{"compound": "GaRbF₄", "system": "(100) thin film, about 7 Å thick (on the ordered crystal's own axes), with H for the outermost F", "method": "HSE06@PBE", "theoretical band gap [eV]": 7.70}
{"compound": "SrHfSb2", "space_group": "R-3m", "system": "neutral Hf vacancy, 28-atom cell, from the pure elements", "method": "MACE-MPA-0 (machine-learned potential)", "formation energy [eV]": 2.84}